## tetragonal ZrAl₃(001)/hexagonal BeO(101̄0)
r²SCAN+rVV10 with HSE06 band edges results
remark: this method failed a lab check: a barrier's change between two metals on one substrate
Schottky barrier height for electrons: 4.56 eV
Schottky barrier height for holes: 5.03 eV

## R-3m Sb(0001) on F-43m BN(110)
r²SCAN+rVV10 results
smallest cross-interface atomic separation: 3.40 angstrom
interfacial dipole energy: 0.0759 eV

## rhombohedral NaHoS₂(0001) deposited on orthorhombic Ag₂BaSnSe₄(001)
r²SCAN+rVV10 results
work per unit area to separate the interface into two free surfaces: 0.492 J m⁻²
smallest cross-interface atomic separation: 2.49 angstrom
interfacial dipole energy: -1.92 eV

## P63/mmc MoS2(0001) on Fm-3m CeO2(111)
r²SCAN+rVV10 with HSE06 band edges results
valence-band offset (MoS₂ minus CeO₂): 1.33 eV
conduction-band offset (MoS₂ minus CeO₂): -0.698 eV

## 2D heterostructure Mg(OH)₂/WSe₂
r²SCAN+rVV10 with HSE06 band edges results
remark: this method failed a lab check: barrier for holes
valence-band offset (WSe₂ minus Mg(OH)₂): 0.396 eV

## trigonal HfTe₂(0001) deposited on cubic AlAs(110)
r²SCAN+rVV10 results
remark: this method failed a lab check: work of separation
work per unit area to separate the interface into two free surfaces: 0.220 J m⁻²

## L12 CuAu₃(100)/orthorhombic YCuS₂(100)
r²SCAN+rVV10 with HSE06 band edges results
remark: this method failed a lab check: a barrier's change between two metals on one substrate
Schottky barrier height for electrons: 0.797 eV
Schottky barrier height for holes: 1.85 eV

## junction between InGaAs (In fraction 0.9375) and InPSb (Sb fraction 0.1875), coherently strained to (001)-oriented InAs
HSE06 + spin-orbit coupling results
conduction-band offset (InP₀.₈₁₂₅Sb₀.₁₈₇₅ minus In₀.₉₃₇₅Ga₀.₀₆₂₅As): 0.399 eV
valence-band offset (In₀.₉₃₇₅Ga₀.₀₆₂₅As minus InP₀.₈₁₂₅Sb₀.₁₈₇₅): 0.0200 eV
theoretical band gap Eg of In₀.₉₃₇₅Ga₀.₀₆₂₅As: 0.277 eV
theoretical band gap Eg of InP₀.₈₁₂₅Sb₀.₁₈₇₅: 0.696 eV

## rock-salt HoS(100) deposited on tetragonal InGaP₂(100) [zincblende (110)]
r²SCAN+rVV10 results
smallest cross-interface atomic separation: 2.76 angstrom
interfacial dipole energy: -2.64 eV

## Pbam Pb3O4(100) on F-43m GaAs(110)
r²SCAN+rVV10 results
work per unit area to separate the interface into two free surfaces: 1.10 J m⁻²
smallest cross-interface atomic separation: 1.74 angstrom
interfacial dipole energy: 0.639 eV

## fcc Au(111) deposited on tetragonal CuAlSe₂(101), lattice match 3
r²SCAN+rVV10 results
remark: this method failed a lab check: work of separation
work per unit area to separate the interface into two free surfaces: 0.972 J m⁻²

## a-SiO₂ with a Ru₃Ti metal gate
r2SCAN results
remark: a learned potential made the glass
effective work function (EWF): 4.23 eV
separated-electrode WF: 4.10 eV
unrelaxed interfacial separation energy per unit area: 1.45 J m⁻²

## α-CdP₂(100) deposited on tetragonal Bi₂O₂Se(112)
r²SCAN+rVV10 results
work per unit area to separate the interface into two free surfaces: 0.804 J m⁻²
smallest cross-interface atomic separation: 2.37 angstrom
interfacial dipole energy: 0.318 eV

## hexagonal Dy(101̄0)/monoclinic TaON(100)
r²SCAN+rVV10 with HSE06 band edges results
remark: this method failed a lab check: a barrier's change between two metals on one substrate; 4f levels left out
Schottky barrier height for electrons: 0.566 eV
Schottky barrier height for holes: 2.51 eV

## cubic TiN(100) deposited on cubic BeS(100)
r²SCAN+rVV10 results
smallest cross-interface atomic separation: 1.63 angstrom
interfacial dipole energy: -1.48 eV

## α-BaCu₂S₂(001) deposited on tetragonal CaHCl(001)
r²SCAN+rVV10 results
work per unit area to separate the interface into two free surfaces: 0.341 J m⁻²
smallest cross-interface atomic separation: 3.09 angstrom
interfacial dipole energy: -0.310 eV